Calculated properties

crystal; case; method; remark; network deformation energy of the glass in the activated state of the diffusion hop [eV]
extra La atom in amorphous SiOₓ with x = 1.5; charge q = +1, average of all cells; r²SCAN; the glass is a bond-switching model; 8.04